Computed values

| crystal | symmetry | case | method | remark | result |
|---|---|---|---|---|---|
| polar orthorhombic (Pca21) HfO2 with Y on 12.5% of the cation sites and F on 6.25% of the anion sites | - | stress-free, one quasi-random Hf28Y4O60F4 cell, uniform polarization reversal through the tetragonal structure | r²SCAN+rVV10 | - | mean distance moved by the anions relative to the cations 0.555 Å; effective anion charge averaged over the switching path -1.83 e |
| substrate-free GeO₂ film (tetragonal rutile, P42/mnm) with (101) orientation and 5 layers of cations | - | before adsorption | r²SCAN+rVV10 | not checked against measurements | cation interlayer distance d_1,2, counted from the surface and averaged over the two sides of the slab 2.401 Å; cation interlayer distance d_2,3, counted from the surface and averaged over the two sides of the slab 2.415 Å |
| scission of the Al-N bond in [Al(OH)₃-NH₂]⁻ (a model cluster for AlN in alkaline media) by HF₂⁻ in aqueous solution | - | 3 additional explicit waters, etchant concentration 1 mol/L, via initial coordination of the entering group to the metal | PBE0-D3(BJ)/SMD//B3LYP-D4 | this method missed its lab check; continuum solvation is poor at so high a charge; includes the metal's uptake of water; the metal may hold too few waters | ΔG of the reactant complex vs. separated reactants (25 °C) -38.2 kJ mol⁻¹; ΔG of TS1 for Al-F bond formation at 25 °C with respect to the separate reactants -19.3 kJ mol⁻¹; free energy at 25 °C of the intermediate with the bond unbroken and a new non-aqua ligand on the metal centre, relative to the isolated reactants -69.1 kJ mol⁻¹; G(TS2) − G(separated reactants) for the Al–N bond-breaking step at 25 °C -60.1 kJ mol⁻¹; ΔGPC relative to isolated reactants (T = 25 °C) -76.9 kJ mol⁻¹ |
| decomposition of HfHN* to HfN* and H* on the Hf/N-terminated (100) surface of HfN | - | - | harmonic transition-state theory on r²SCAN+rVV10//rev-vdW-DF2 | the same calculation in rev-vdW-DF2 missed its lab check on barriers; the program warned about an electronic state | log10 of the forward rate coefficient in s⁻¹ at 200 °C 4.1; log10 of the forward rate coefficient in s⁻¹ at 300 °C 5.7; log10 of the forward rate coefficient in s⁻¹ at 400 °C 6.8; 300 °C reverse rate constant per site at unit coverages, log10(k/s⁻¹) 9.8 |
| gas-phase reaction Y(NHMe)3 → YH(NHMe)2 + HN=CH2 | - | - | ωB97M-V//PBE0-D3(BJ) | not checked against measurements | reaction enthalpy at 298 K 198.8 kJ mol⁻¹; Gibbs free energy of reaction at 298 K and 1 bar 153 kJ mol⁻¹; Gibbs free energy of reaction at 500 K and 1 bar 121 kJ mol⁻¹; Gibbs free energy of reaction at 700 K and 1 bar 88 kJ mol⁻¹ |
| Ni2Al3 | P-3m1 | Ti on Ni's site | DFT-PBEsol | not checked against measurements | defect formation energy relative to the lowest-energy Ti site at the Ni-rich limit where a native defect becomes spontaneous 2.31 eV; defect formation energy relative to the lowest-energy Ti site at the Al-rich limit where a native defect becomes spontaneous 1.39 eV; formation energy relative to the most stable Ti site, at the midpoint of the chemical potential range 1.85 eV |
| gas-phase ion-pair formation e⁻ + In(EtCp)Me → InMe⁺ + EtCp⁻ + e⁻ | - | - | ωB97M-V//ωB97X-D3(BJ) | not checked against measurements | reaction threshold energy from thermochemistry at 0 K 6.83 eV |
| wurtzite AlN with 8.33% Mg and 8.33% Hf on the cation sublattice | - | (0001)-oriented film at -2% biaxial strain, single Al₄₀Mg₄Hf₄N₄₈ special quasirandom structure, monodomain | DFT-r2SCAN | not checked against measurements | C11 387 GPa; C12 164 GPa; C13 118 GPa; C33 359 GPa; C44 99 GPa |